Simulation summary

Within r2SCAN, CsSrGaF6 in #149 is found to have an average partial charge on cesium by Bader partitioning of 0.94 e, an average partial charge on strontium by Bader partitioning of 1.73 e, an average partial charge on gallium by Bader partitioning of 2.19 e and an average partial charge on fluorine by Bader partitioning of -0.81 e.

Within r2SCAN, RbKPbF6 in P-31c is found to have an average partial charge on rubidium by Bader partitioning of 0.93 e, an average partial charge on potassium by Bader partitioning of 0.91 e, an average partial charge on lead by Bader partitioning of 2.49 e and an average partial charge on fluorine by Bader partitioning of -0.72 e.

Ba2Pt4ZnGa3 in #115 was studied in r2SCAN, where its average partial charge on barium by Bader partitioning equals 1.31 e, its average partial charge on platinum by Bader partitioning equals -1.11 e, its average partial charge on zinc by Bader partitioning equals 0.38 e and its average partial charge on gallium by Bader partitioning equals 0.48 e.

NaCmMo2O8 in #82 was studied in r2SCAN, where its average partial charge on sodium by Bader partitioning equals 0.90 e, its average QTAIM charge on Cm equals 2.27 e, its average partial charge on molybdenum by Bader partitioning equals 2.76 e and its average partial charge on oxygen by Bader partitioning equals -1.09 e.

Nb5P3 in #62 was studied in r2SCAN, where its average partial charge on niobium by Bader partitioning equals 0.93 e and its average partial charge on phosphorus by Bader partitioning equals -1.54 e.

Within r2SCAN, Ba2PN3 in #64 is found to have an average partial charge on barium by Bader partitioning of 1.43 e, an average partial charge on phosphorus by Bader partitioning of 3.39 e and an average partial charge on nitrogen by Bader partitioning of -2.08 e.

L12 HoAl3 was studied in r2SCAN, where its average partial charge on holmium by Bader partitioning equals 1.09 e and its average partial charge on aluminum by Bader partitioning equals -0.36 e.

Sr2IrZn in #160 was studied in r²SCAN+rVV10, where its average partial charge on strontium by Bader partitioning equals 1.00 e, its average partial charge on iridium by Bader partitioning equals -1.84 e and its average partial charge on zinc by Bader partitioning equals -0.16 e.

Within r²SCAN+rVV10, Ba5P2OS in #36 is found to have an average partial charge on barium by Bader partitioning of 1.34 e, an average partial charge on phosphorus by Bader partitioning of -1.91 e, an average partial charge on oxygen by Bader partitioning of -1.44 e and an average partial charge on sulfur by Bader partitioning of -1.45 e.

HoAl in Pbcm was studied in r2SCAN, where its average partial charge on holmium by Bader partitioning equals 1.19 e and its average partial charge on aluminum by Bader partitioning equals -1.19 e.

PbSn3Te4 in Cmmm was studied in r²SCAN+rVV10, where its average partial charge on lead by Bader partitioning equals 0.72 e, its average partial charge on tin by Bader partitioning equals 0.71 e and its average partial charge on tellurium by Bader partitioning equals -0.71 e.

Within r2SCAN, Ca2Rh3Ir3B4 in #10 is found to have an average partial charge on calcium by Bader partitioning of 1.39 e, an average partial charge on rhodium by Bader partitioning of -0.36 e, an average partial charge on iridium by Bader partitioning of -0.59 e and an average partial charge on boron by Bader partitioning of 0.02 e.